DFT results

CuSiSO2 [Pmc21] was studied in rVV10 (remark: doubtful: the cell and its end members may not have kept one structure), where its energy of mixing ΔE_mix (reference states: CuSiO3 and CuSiS3, both in space group Pmma) equals 30.62 meV atom⁻¹.